formula & space group & case & method & remark & result \\
\hline
orthorhombic PtSi & Pnma & (001) surface, 8.9 Å film & rev-vdW-DF2 & doubtful: it includes the strain energy of another functional's geometry & surface energy 1.80 J/m² \\
rhombohedral KO3Br & R3m, no. 160 & (11-20) surface, 12.1 Å film & DFT-HSE06 & - & electron affinity 1.70 eV \\